LAK on r2SCAN geometries predicts that an O atom (bonded to 3 Ga; 1.74 Å from the defect) at interstitial H (charge -1; as a hydroxyl; nearest metals Ga at 2.4 Å, In at 2.6 Å, In at 2.7 Å, Ga at 2.7 Å and Ga at 2.9 Å) in low-density amorphous InGaZnO$_{4}$ (5.53 g/cm³) (remark: such values missed their lab check; a learned potential made the glass; metals trap two of the electrons, and in HSE06 such forms are almost never as stable as charge +1; the sign means little, as η is near 1) has a ¹⁷O QCC (C_Q) of -4.39 MHz.